Simulation summary

BaPdGe(001) surface in P213 (10.1 Å slab) was studied in WC, where its N(E) within ~0.2 eV of EF equals 0.625 states/eV per atom.